With HSE06 on r²SCAN geometries, we obtain for an O vacancy holding one H (charge 0; as H on metal; the missing O was bonded to 1 In, 1 Ga and 1 Zn; nearest metals Zn at 2.3 Å, Ga at 2.4 Å, In at 2.6 Å, Ga at 2.9 Å and Zn at 3.1 Å) in a-InGaZnO (In:Ga:Zn = 1:4:1) (remark: not checked against measurements; a learned potential made the glass; this form is never the stable one in HSE06) an In, Ga and H hyperfine-induced ESR width (SD of the full spectrum about its centre) of 96.4 mT, a second-moment width √M2 of the full In, Ga and H ESR hyperfine envelope omitting the nucleus with the largest share of M2 of 6.4 mT and a spin participation ratio (as a fraction of a cell of about 170 atoms) of 0.035.

Calculations on the short-circuited Pt(111)/Pca2_1-Hf0.5Zr0.5O2(001)/Pt(111) heterostructure (thickness = 8 cation planes, ordered alloy configuration, misfit strain applied to the fcc Pt electrodes, abrupt interfaces and a single domain assumed, polarization w.r.t. nonpolar cubic fluorite) with PBEsol on r²SCAN+rVV10 geometries (remark: the same calculation in r2SCAN+rVV10 missed its lab check; the electrode is strained by up to 5.7%; an electrode reconstructed; includes any change in the interface's bonding) yield a ΔφBn on switching P from pointing toward the electrode to pointing away from it of -0.39 eV.

With HSE06 on r²SCAN+rVV10 geometries, we obtain for zinc-blende-type ZnO alloyed with Li and B at cation fractions of 8.33% and 8.33%, respectively (zero stress, one Zn40Li4B4O48 special quasirandom structure (SQS)) (remark: not checked against measurements) a valence band top measured from that of the wurtzite phase, using anion alignment of -0.21 eV and a lowest unoccupied level relative to that of the wurtzite phase, aligned at the anions of -0.06 eV.

Calculations on bare Rh(111) following nitrogen adsorption, 8.0 × 10¹⁴ cm⁻² N added (0.75 nm² surface cell) with r²SCAN+rVV10 (remark: r2SCAN+rVV10's magnetism here may be an artefact) yield a mean Bader charge (added N bonded to 3 Rh, in an hcp hollow) of -0.65 e and a mean N-Rh bond length (added N bonded to 3 Rh, in an hcp hollow) of 1.890 Å.